Crystal  Symmetry  Theory  Average DOS within approximately ±0.2 eV of the Fermi level [states/eV per atom]
orthorhombic Hf2ZnO  Cmcm  rev-vdW-DF2  0.479